{"formula": "Cl-substituted Σ5 (310)[001] STGB (Al site) of CsCl-type NiAl", "case": "solute coverage of 1.29 nm⁻²", "xc": "LAK + Landauer transport", "remark": "the same calculation in r2SCAN missed its lab check on pure metals' clean boundaries; may not be converged", "change in specific resistance relative to the clean grain boundary [fΩ m²]": 0.2, "specific resistance [fΩ m²]": 0.795, "average electron reflection coefficient [%]": 44.2, "Landauer conductance per unit area [×10¹⁵ S/m²]": 0.5565}
{"formula": "Ta impurity in a Σ13 [001](510) symmetric tilt boundary of BCC Mo", "case": "occupying Mo lattice sites, 1.32 solutes per nm²", "xc": "r2SCAN + Landauer transport", "remark": "this method missed its lab check on pure metals' clean boundaries; may not be converged", "change in specific resistance relative to the clean grain boundary [fΩ m²]": 0.005, "specific resistance [fΩ m²]": 0.593, "average electron reflection coefficient [%]": 42.3, "Landauer conductance per unit area [×10¹⁵ S/m²]": 0.7127}
{"formula": "O segregants at the asymmetric 52.2° Σ75 (3 -4 0)/(2 -11 10) grain boundary in fcc Rh", "case": "lowest-energy configuration found, 1.85 solute atoms/nm²", "xc": "r2SCAN + Landauer transport", "remark": "this method missed its lab check on pure metals' clean boundaries; the solute changed the boundary's structure", "change in specific resistance relative to the clean grain boundary [fΩ m²]": 0.055, "specific resistance [fΩ m²]": 0.468, "average electron reflection coefficient, incident from the (3 -4 0) grain [%]": 52.4, "average electron reflection coefficient, incident from the (2 -11 10) grain [%]": 51.9, "Landauer conductance per unit area [×10¹⁵ S/m²]": 1.114}
{"formula": "P in fcc Ir (at the Σ3 (111)[1-10] coherent twin STGB)", "case": "occupying Ir lattice sites, 3.12 solutes per nm²", "xc": "PBEsol + Landauer transport", "remark": "the same calculation in r2SCAN missed its lab check on pure metals' clean boundaries; may not be converged", "change in specific resistance relative to the clean grain boundary [fΩ m²]": 0.293, "specific resistance [fΩ m²]": 0.390, "average electron reflection coefficient [%]": 42.7, "Landauer conductance per unit area [×10¹⁵ S/m²]": 1.095}